First-principles data

Task: estimate the DFT-r2SCAN result for monoclinic Sc8AgAu3Hg2Al2 (Cm, #8).
Answer: crystallographic density Dx 7.831 g/cc, mean NN distance 2.863 Å, cell length a 16.26 Å, unit-cell parameter b 4.817 Å, lattice parameter c 8.322 Å and cell angle beta (conventional cell) 99.92 °

Task: estimate the DFT-HSE06 result for the (110) face of cubic TiIrCuAl (F-43m, #216) (6.4 Å thick).
Answer: calculated bandgap 0.0 eV

Q: What does DFT-HSE06 give for a neutral missing Ca atom (VCa) in cubic Ca6Ag16N (Im-3m, #229) (supercell size: 46 atoms, reference: pure elements) (remark: doubtful: it includes the strain energy of another functional's geometry)?
A: The E_f is 1.9 eV.

Q: What does DFT-PBEsol give for substitutional Ta on the Ti site (TaTi) in cubic TiCu2Al (Fm-3m, #225) (substituted fraction x = 1/8)?
A: The D(E) averaged from about 0.4 eV below to about 0.4 eV above EF is 0.465 states/eV per atom.

Task: estimate the DFT-PBEsol result for substitutional Hg on the Ga site (HgGa) in triclinic Ca3Ag3Ga (P-1, #2) (substituted fraction x = 1/4).
Answer: D(E) averaged from about 0.4 eV below to about 0.4 eV above EF 0.571 states/eV per atom

Task: estimate the DFT-r2SCAN result for substitutional W on the Mo site (WMo) (14-fold site) in orthorhombic Nb4Mo3Fe (Pmmm, #47) (substituted fraction x = 1/12) (remark: doubtful).
Answer: total spin moment per cell 4.872 μB

Task: estimate the DFT-r2SCAN result for the (0001) surface of TaGe2 (P6222) (9.0 Å film).
Answer: E_vac − EF 4.4 eV

Task: estimate the DFT-r2SCAN result for a neutral Si antisite on the Ge site (SiGe) (next to 2 Si and 2 Sn) in orthorhombic ordered Sn0.1Ge0.2Si0.7 (Imm2, #44) (periodic cell with 50 atoms).
Answer: avg. 1NN radial relaxation around the defect (+ outward, − inward) -0.033 Å and maximum change in position of a host atom 0.035 Å

Q: What does DFT-PBEsol give for the (110) surface of AgAsO3 (C2/m) (12.2 Å film)?
A: The conduction band minimum below the vacuum level is 5.5 eV.

Q: What does DFT-PBEsol give for substitutional S on the N site (SN) (site 2 of 8) in rhombohedral ordered Sc0.5In0.5N (R3m, #160) (substituted fraction x = 1/24)?
A: The ΔE_sub is 0.6 eV.

Task: estimate the TM result for substitutional As on the Se site (AsSe) (site 1 of 5) in monoclinic Hf2Pt3Se5Te5 (Cm, #8) (substituted fraction x = 1/10).
Answer: D(E) averaged from about 0.4 eV below to about 0.4 eV above EF 0.192 states/eV per atom

Task: estimate the DFT-r2SCAN result for substitutional Ba on the La site (BaLa) (next to 10 Ge and 2 Pt) in orthorhombic La2PtGe3 (Pmm2, #25) (substituted fraction x = 1/8).
Answer: ΔE_sub 1.0 eV

Task: estimate the rev-vdW-DF2 result for monoclinic NbMo2SSe5 (Cm, #8).
Answer: volume 20 A^3/atom

Q: What does PBEsol+D3(BJ) give for the (001) face of tetragonal Na4SnSe4 (P-42_1c, #114) (10.9 Å thick)?
A: The conduction band minimum below the vacuum level is 4.0 eV.

Q: What does DFT-HSE06 give for orthorhombic BeSiN2 (Pna21)?
A: The calculated width of the largest electronic gap close to EF is 6.501 eV and the calculated E_LUMO − E_HOMO is 6.501 eV.

Q: What does DFT-PBEsol give for a neutral Te-on-Sb antisite in La6Sb2AsTe3 (P-1) (36-atom cell)?
A: The D(E) averaged from about 0.4 eV below to about 0.4 eV above EF is 0.486 states/eV per atom.

Q: What does r2SCAN+SOC give for substitutional Sn on the Al site (SnAl) in cubic Laves phase LaAl2 (Fd-3m, #227) (substituted fraction x = 1/32)?
A: The D(E) averaged from about 0.4 eV below to about 0.4 eV above EF is 0.507 states/eV per atom.

Task: estimate the r2SCAN+rVV10 result for a neutral missing P atom (VP) in tetragonal LiCdPSe4 (I-4, #82) (periodic cell with 35 atoms).
Answer: total spin moment per cell 1 μB and maximum local spin moment 0.236 μB

Q: What does HISS+SOC give for a film with its surfaces parallel to the (110) planes of KNa2Sb (approximately 8 Å thick, with Li on the outermost Na sites)?
A: The ionization potential (IP) is 3.6 eV.

Task: estimate the DFT-r2SCAN result for a 2D form of orthorhombic ordered ZrS1.5Se0.5 (Pmn2_1, #31) (4-layer) (remark: doubtful).
Answer: conduction band minimum below the vacuum level 5.4 eV

Task: estimate the PET-MAD-S 1.6 (machine-learned potential) result for tetragonal IrAu8 (I4/mmm, #139).
Answer: formation energy 0.1 eV atom⁻¹

Task: estimate the r2SCAN-L result for the (0001) face of hexagonal Mg3YZn3 (P6_3/m, #176) (9.1 Å thick) (remark: doubtful: it includes the strain energy of another functional's geometry).
Answer: surface energy 0.9 J m⁻²

Q: What does HSEsol give for the (110) face of tetragonal TaRhAl2 (P4/mmm, #123) (4.1 Å thick) (remark: doubtful)?
A: The D(E) averaged from about 0.2 eV below to about 0.2 eV above EF is 0.531 states/eV per atom.

Task: estimate the BEEF-vdW result for substitutional Sb on the Se site (SbSe) (site 2 of 4) in triclinic AgBSe2 (P1, #1) (substituted fraction x = 1/16).
Answer: calculated width of the largest electronic gap close to EF 0.236 eV and calculated E_LUMO − E_HOMO 0.236 eV